Formula; Symmetry; Case; Functional; Remark; Result
molybdenum monocarbide; No. 187; point defect Be_{Mo}, rich limits set by the pure elements or spontaneous vacancies, ignoring other compounds; RPBE on r2SCAN geometries; not checked against measurements; "solution energy of Be under Mo-rich conditions, relative to bulk Be 3.90 eV; solution energy of Be under C-rich conditions, relative to bulk Be 3.53 eV"
alpha-quartz silicon(IV) oxide; No. 154; nearest-neighbor S_{O}–C_{O} pair, charge +1, spin 1/2, about C1 symmetry, nucleus: S with 1 C at 1.76 Å and 2 Si at 2.18 to 2.27 Å, part of the defect, 1.76 Å from the atom with the most spin; PBEsol on HSE06 geometries; -; atomic spin population (Voronoi partitioning) 0.126 electrons
InP(110) slab, initially bare, with Cl surface coverage of 5.4 atoms per square nanometre; -; reaction 1/2 Cl2(g) → Cl(surface), 1.47 nm² cell; RPBE//r2SCAN+rVV10; "r2SCAN+rVV10 missed its lab check on metals; a rebuilt layer, which a real surface needn't reach"; coverage-averaged reaction energy, 4.1 nm⁻² → this coverage -1.50 eV
Ta substitution for Ti at the (131) TB of C54 TiSi2; -; one solute atom per 0.73 nm², with a the shortest axis and c the longest; r²SCAN; not checked against measurements; "Rice-Wang strengthening energy per solute atom (positive = strengthening, negative = embrittling), solute in its most stable site on either fracture surface -0.04 eV; change in ideal work of separation per area, solute in its most stable free-surface site on either side -0.01 J/m²; free surface segregation energy E_seg (bulk TiSi2 substitutional reference, solute in its lowest-energy site on either fracture surface, exothermic negative) 0.04 eV"
breakdown of Pt(CH2)(CH3)(CO)2 already adsorbed on platinum (111) into Pt(CH3)(CO)2* and CH2*; -; -; optB88-vdW//rev-vdW-DF2; "this method puts whole depositions too far uphill; a bond is so stretched that an adsorbate may be little more than its pieces; a ligand is bound by another atom than usual"; reaction energy at infinite separation of the adsorbed species 0.16 eV
HNMe2 adsorbed on hydroxylated α-Al2O3(0001), with 5.1 terminal OH and 5.1 bridging OH per nm²; -; coverage 0.73 per nm², intact; r2SCAN+rVV10; "not checked against measurements; at best metastable, as a reacted form is lower in r2SCAN+rVV10; a bond of the surface opens"; E_ads (negative for stable adsorption) -1.39 eV
originally bare (010) face of alpha-MoO3 after uptake of 7.0 HCl molecules per square nanometer; -; 1.29 nm² cell; RPBE//r2SCAN+rVV10; "a rebuilt layer, which a real surface needn't reach; the slab may be too thin"; change in vacuum level on surface modification, aligned to the potential in the slab interior -0.62 eV
amorphous In-Ga oxide (In:Ga = 3:1); -; "O atom (bonded to 4 In; 2.86 Å from the defect) at interstitial H (charge -1; as H on metal; nearest metals In at 1.8 Å, In at 2.1 Å, In at 2.8 Å, In at 2.9 Å and In at 3.5 Å)"; LAK on r2SCAN geometries; "such values missed their lab check; a learned potential made the glass; usually not the lowest form at this charge"; nuclear quadrupole coupling constant C_Q of ¹⁷O 1.70 MHz
hafnium(IV) silicate; No. 141; nearest-neighbor Va_{Si}–Ti_{Hf} pair, charge -3, spin 1/2, about Cs symmetry, nucleus: Hf with 8 O at 2.05 to 2.27 Å, 2.05 Å from the atom with the most spin; DD-PBE0 on HSE06 geometries; the isotropic part lacks core polarization; "¹⁷⁷Hf Fermi contact hyperfine interaction -9.63 MHz; axial part (A∥ − A_iso)/2 of the ¹⁷⁷Hf hyperfine tensor 2.49 MHz"
amorphous InGaZnO4 with 6.9 OH per nm²; -; "N atom (in C5H14NOSn; bonded to 2 C and Sn, and to Ga of the surface) of the adsorbed product of the step O-Sn(iPr)(NMe2)2* + H2O → O-Sn(iPr)(NMe2)(OH)* + HNMe2 (earlier: Sn(iPr)(NMe2)3 binds at O-H and loses NMe2 as HNMe2), coverage 0.86 per nm²"; r2SCAN+rVV10; "one small patch, and a learned potential made the glass; the surface is metastable, as it has a lower form; the product may have lower forms"; "bonded N–C distance 1.48 Å; bonded N–Sn distance 2.23 Å; adsorbate–surface N–Ga bond length 1.98 Å; vertical position with respect to the top non-H surface atom prior to adsorption 0.7 Å"
4H-carborundum; -; point defect S_{C}, 4H polytype, charge +1, spin 1/2, on the hexagonal site of C, about Cs symmetry, nucleus: C with 4 Si at 1.88 to 1.90 Å, 4.46 Å from the atom with the most spin, mean of 3 alike; HSE06; -; "¹³C hyperfine tensor eigenvalue with the smallest absolute value 22.8 MHz; intermediate-magnitude principal value of the ¹³C hyperfine tensor 22.8 MHz; ¹³C hyperfine principal value Azz (largest in magnitude) 25.6 MHz; core-polarization contribution to the ¹³C isotropic hyperfine coupling constant -0.34 MHz"
chlorinated monoclinic HfO2(-111) with 2.3 terminal Cl per nm² and 6.9 bridging Cl per nm²; -; one impact of a neutral 25 eV Ar atom, incident along the normal, aimed at a point 0.1 Å from the middle of the widest gap between the top atoms, on a line that passes 0.14 Å from O 0.6 Å below the top and 1.89 Å from Hf 0.1 Å below the top, slab at 0 K, at the moment of the greatest force on the projectile; r2SCAN molecular dynamics; "the total energy wasn't well conserved; one trajectory, not a mean"; Ek(projectile) 7.17 eV
aqueous-phase acidic Si–Br hydrolysis with H3O⁺ in a Si(SiH3)3–Br cluster representing silicon after halogen etching; -; 4 further explicit waters, etchant at 1 mol/L, associative path; PBE0-D3(BJ)/SMD//B3LYP-D4; "this method missed its lab check; the change with temperature is unreliable; rough, as its top isn't a saddle; probably too high, as the hydronium must stay beside the bond"; "decadic logarithm of the Eyring–Polanyi rate per bond in s⁻¹ at 80 °C with etchant at 1 mol dm⁻³ 3.7; decadic logarithm of the Eyring–Polanyi rate per bond in s⁻¹ at 160 °C with etchant at 1 mol dm⁻³ 3.6"
Co(acac)2 adsorbed on Si-terminated CoSi2(111) precovered with 8.1 H per nm²; -; 1.49 nm² cell, acac: acetylacetonate; rev-vdW-DF2; the layer has a lower arrangement that the search missed; "longest Co–O bond in the adsorbed species 2.09 Å; longest C–O bond in the adsorbed species 1.48 Å"
GeSe2 with an amorphous structure; -; one HCl molecule, at one cell's lowest site, centred 1.82 Å from the nearest atom of the undisturbed glass, closest contact H to Se 2.30 Å, at rest; r2SCAN+rVV10; "a learned potential made the glass; counted from a lower form of the glass"; "highest harmonic vibrational wavenumber of the guest in the rigid glass 2390 cm-1; 2nd largest harmonic wavenumber of the guest species with the host immobilized 480 cm-1; 3rd highest harmonic frequency of the guest (host atoms fixed) 460 cm-1; 4th highest guest harmonic frequency in the frozen-host approximation 110 cm-1; 5th highest guest harmonic frequency in the frozen-host approximation 60 cm-1; 6th highest guest harmonic frequency in the frozen-host approximation 40 cm-1"
indium gallium oxide (amorphous, 1 In per 2 Ga); -; "Ga atom (neighbours O at 1.81, 1.82, 1.84 and 1.92 Å; nearest metal Ga at 2.91 Å; 2.51 Å from the defect) at interstitial H (charge +1; as a hydroxyl; nearest metals Ga at 2.5 Å, In at 2.6 Å, Ga at 2.7 Å, Ga at 2.8 Å and In at 3.2 Å)"; LAK on r2SCAN geometries; "such values missed their lab check; a learned potential made the glass; the sign means little, as η is near 1"; "C_Q(⁷¹Ga) -22.8 MHz; electric field gradient asymmetry parameter 0.96"
Cl-modified Si(100) (13.5 Cl atoms/nm² added to the clean p(2×2) buckled-dimer surface); -; recoil ejection of SiCl3 from the surface, kick along the outward normal to the group SiCl3 as a whole, which has 1 Si-Si bond to the surface and whose Si lies 1.88 Å below the highest atom, 1.18 nm² cell at 0 K; RPBE on r2SCAN geometries; the same calculation in r2SCAN missed its lab check on differences between elements' cohesive energies; ΔE for removal of neutral SiCl3 to infinity (all atoms frozen) 2.05 eV
AlCl2I adsorbed on θ-CuAl2(101) (Al/Cu-terminated); -; -; rev-vdW-DF2; -; "d(Al_ads–Cu_surf), shortest 2.35 Å; shortest bond between an Al atom of the adsorbate and an Al atom of the surface 3.09 Å; d(Cl_ads–Al_surf), shortest 2.35 Å; d(I_ads–Al_surf), shortest 3.02 Å; longest Al–Cl bond in the adsorbed species 2.38 Å; intra-adsorbate Al–I bond length 2.67 Å"
gas-phase dissociative electron attachment e⁻ + Y(allyl)3 → Y(allyl)2 + allyl⁻; -; -; r2SCAN-D4//ωB97X-D3(BJ); not checked against measurements; thermodynamic threshold energy at 0 K 2.63 eV
aluminium nitride; -; nearest-neighbor Zr_{Al}–Si_{Al} pair, in its lowest form at each charge; DD-r2SCAN; "the pair may not be bound; not checked against measurements"; "P_min (q = +2, EF at VBM), lowest principal value of the elastic dipole tensor Pij (P > 0 for expansion) 1.6 eV; P2 (principal elastic dipole components ordered P1 ≤ P2 ≤ P3, positive = expansive), q = +2, EF = E_VBM 4.5 eV; P_max(q = +2, EF = E_VBM), largest eigenvalue of the elastic dipole tensor (positive = expansion) 14.8 eV"
post-reaction complex for the gas-phase ligand metathesis TaH3I2 + SiH4 → TaH4I + SiH3I; -; singlet; ωB97M-V//ωB97X-D3(BJ); not checked against measurements; H(298 K) − ΣH(free reactants, 298 K) 43.3 kJ mol⁻¹
Ni(CH3)Cl adsorbed on Ni(111); -; -; rev-vdW-DF2; -; "shortest bond between an Ni atom of the adsorbate and an Ni atom of the surface 2.32 Å; d(C_ads–Ni_surf), shortest 2.07 Å; d(Cl_ads–Ni_surf), shortest 2.25 Å; intra-adsorbate Ni–C bond length 1.98 Å; intra-adsorbate Ni–H bond length 1.80 Å; longest C–H bond in the adsorbed species 1.15 Å"
indium mononitride; -; point defect C_{In}, charge +1, C relaxed off the site, no free-carrier scattering, averaged over directions; PBEsol (partly with r2SCAN force constants) + T-matrix and Boltzmann transport; "the same calculation in r2SCAN missed its lab check on dopants that give free carriers; the defect's scattering is probably a little low; from a small supercell, whose images affect the defect strongly; the host's gap nearly or wholly closes in this functional"; "n_defect for a 10% reduction in κL at 300 K 1.3e+18 per cm³; n_defect for a 50% reduction in κL at 300 K 1.8e+19 per cm³"
reaction Ni(acac)2(g) + 5 Al(CH3)3(g) + 2 H2(g) → NiAl3(s) + 2 AlH2(acac)(g) + 15 CH3(g); -; acac: acetylacetonate; RPBE//rev-vdW-DF2; this method missed its lab check, putting depositions too far uphill; "reaction energy without zero-point or thermal corrections 20.97 eV; thermodynamic driving force as ΔG of reaction at 200 °C, each gas at 1 bar 13.83 eV; thermodynamic driving force as ΔG of reaction at 300 °C, each gas at 1 bar 12.61 eV; thermodynamic driving force as ΔG of reaction at 400 °C, each gas at 1 bar 11.40 eV"